DFT results

Ni4Cu4Zn (I4/mmm), (301) surface by r²SCAN → surface formation energy 1.80 J m-2
TiTaNb(001) (#42) by r²SCAN → surface formation energy 1.96 J m-2
monoclinic rubidium molybdate(11-1) by r²SCAN → surface formation energy 0.25 J m-2
CaAgGe(11-21) (#189) by r²SCAN → surface formation energy 0.89 J m-2
Pt3Si (Pnma), (031) surface by r²SCAN → surface formation energy 1.62 J m-2
Li<sub>2</sub>CuSn(111) (#225) by r²SCAN (remark: perhaps lowered by a distortion) → surface formation energy 0.51 J m-2
Co<sub>6</sub>AlSi(113) (#123) by r²SCAN → surface formation energy 2.38 J m-2
CaSe<sub>2</sub>O<sub>5</sub> (calcium diselenite) (#61), (100)-oriented surface by r²SCAN → surface formation energy 0.44 J m-2
CrGeO<sub>2</sub>(100) (#166) by r²SCAN → surface formation energy 1.12 J m-2
NbMo<sub>4</sub>Si<sub>3</sub>(001) (#140) by r²SCAN → surface formation energy 2.23 J m-2
ScFe6Sn6 (P6/mmm), (10-11) surface by r²SCAN → surface formation energy 1.07 J m-2
Sr<sub>4</sub>Nb<sub>5</sub>O<sub>15</sub>(20-1) (#12) by r²SCAN → surface formation energy 1.32 J m-2
Ca<sub>12</sub>Ag<sub>5</sub>In(011) (#71) by r²SCAN → surface formation energy 0.65 J m-2
Zn<sub>2</sub>GeSiAs<sub>4</sub>(121) (#82) by r²SCAN+rVV10 → surface formation energy 0.99 J m-2
Cs<sub>3</sub>YTe<sub>3</sub>(001) (#12) by r²SCAN → surface formation energy 0.20 J m-2
YTl<sub>2</sub>(110) (#65) by r²SCAN → surface formation energy 0.81 J m-2
double perovskite calcium magnesium tungstate(001) by r²SCAN → surface formation energy 1.37 J m-2
Sc<sub>5</sub>Ge<sub>4</sub>(001) (#62) by r²SCAN+rVV10 (remark: perhaps lowered by a distortion) → surface formation energy 1.53 J m-2
Zr<sub>4</sub>IrCu(332) (#97) by r²SCAN → surface formation energy 1.86 J m-2
Y<sub>12</sub>Ag<sub>5</sub>In(101) (#71) by r²SCAN → surface formation energy 1.06 J m-2
YRhO<sub>3</sub>(101) (#62) by r²SCAN+rVV10 (remark: may be polar) → surface formation energy 2.26 J m-2
Mn<sub>3</sub>Sn<sub>2</sub>(011) (#62) by r²SCAN → surface formation energy 0.95 J m-2
Sr<sub>2</sub>Sc<sub>2</sub>O<sub>5</sub>(40-1) (#12) by r²SCAN (remark: perhaps lowered by a distortion) → surface formation energy 0.91 J m-2
Y<sub>5</sub>Pb<sub>4</sub>(001) (#64) by r²SCAN → surface formation energy 0.97 J m-2